transition-state theory on rev-vdW-DF2//r2SCAN+rVV10 gives the reaction O-[C5H13O2Si]* + Mo(NtBu)2(NMe2)2 → O-Mo(NtBu)2(NMe2)* + [C5H13O2Si]NMe2 (Mo(NtBu)2(NMe2)2 = bis(tert-butylimido)bis(dimethylamido)molybdenum) at a full inhibitor layer of trimethoxy(propyl)silane (bound by Si(nPr)(OMe)3 + H* → SiC5H13O2* + CH4O; 2.8 per nm²) on OH-terminated amorphous SiO2 (4.1 OH nm⁻²) (at a gas pressure of 10 Pa, in a 1.45 nm² simulation cell) (remark: not checked against measurements; from a constrained structure, not a true saddle; one patch of a glass that a learned potential made; the final products' energy is unknown; the slab has a lower form; with estimated vibrations) a log10 of the net rate per site in s⁻¹, ignoring competing reactions (150 °C) of -60.9, a log10 of the net rate per site in s⁻¹, ignoring competing reactions (250 °C) of -50.8 and a log10 of the net rate per site in s⁻¹, ignoring competing reactions (350 °C) of -43.9.
transition-state theory on ωB97M-V//r2SCAN+rVV10 gives the reaction N-H* + Ru(tmm)(CO)3 → N-Ru(CO)3(tmm·H)* (Ru(tmm)(CO)3 = tricarbonyl(trimethylenemethane)ruthenium) at a full inhibitor layer of benzoic acid (bound by PhCOOH + NH2* → C7H5O2* + NH3; 4.3 per nm²) on a-Si3N4 surface bearing 4.3 NH2 groups and 4.3 NH groups per nm² (at a gas pressure of 10 Pa, in a 1.16 nm² simulation cell) (remark: not checked against measurements; from a constrained structure, not a true saddle; its edge-sharing tetrahedra may be unusually reactive; one patch of a glass that a learned potential made; the final products' energy is unknown; the slab has a lower form; with estimated vibrations) a log10 of the net rate per site in s⁻¹, ignoring competing reactions (150 °C) of -52.9, a log10 of the net rate per site in s⁻¹, ignoring competing reactions (250 °C) of -42.9 and a log10 of the net rate per site in s⁻¹, ignoring competing reactions (350 °C) of -36.1.